DFT results

1. triclinic CuAlCOCl4 (space group P-1, triclinic), (001) slab, top layer Cl, then Cl and CuAlCO: r2SCAN+rVV10 Cl surface-atom displacement along the outward normal, referenced to the slab center -1.48 Å